First-principles data

Calculations on ordered Hf0.5Zr0.5As0.5P0.5 (space group P-6m2) with MS1 yield a D(E) averaged from about 0.2 eV below to about 0.2 eV above E_F of 0.248 states/eV per atom.

With r2SCAN+SOC, we obtain for a (010)-oriented VNb2Ta3C6 surface (space group C2/m) (slab thickness = 14.0 Å) a D(E) averaged from about 0.2 eV below to about 0.2 eV above E_F of 0.432 states/eV per atom.

With GGA-PBEsol, we obtain for a (100)-oriented Mo4W4Ta surface (space group I4/mmm) (slab thickness = 18.9 Å) a D(E) averaged from about 0.2 eV below to about 0.2 eV above E_F of 0.762 states/eV per atom.

Calculations on BaIrGeO6 (space group P312) with DFT-LDA (remark: not the ground state) yield a D(E) averaged from about 0.2 eV below to about 0.2 eV above E_F of 0.723 states/eV per atom, a spin polarisation of the electronic states near the Fermi level of 28.19 % and a maximum site-projected spin moment of 0.588 μB.

Calculations on a (110)-oriented Ni8Ir2Fe surface (space group C2/m) (slab thickness = 10.3 Å) with HSE06 hybrid DFT yield a D(E) averaged from about 0.2 eV below to about 0.2 eV above E_F of 0.281 states/eV per atom, a spin polarisation of the electronic states near the Fermi level of -8.73 % and a maximum site-projected spin moment of 3.437 μB.

Calculations on Al5In (space group P4/mmm) with GAM yield a D(E) averaged from about 0.2 eV below to about 0.2 eV above E_F of 0.404 states/eV per atom.

Calculations on a (110) surface slab of Rh8W (slab thickness ca. 11 Å, Miller indices {100} in the underlying cubic lattice, Pt substitution at the outermost Rh positions) with vdW-DF-cx yield a D(E) averaged from about 0.2 eV below to about 0.2 eV above E_F of 0.936 states/eV per atom.

With r2SCAN+SOC, we obtain for the (11-20) surface of AuCuSn2 (space group R-3) (3.7 Å film) a D(E) averaged from about 0.2 eV below to about 0.2 eV above E_F of 0.573 states/eV per atom.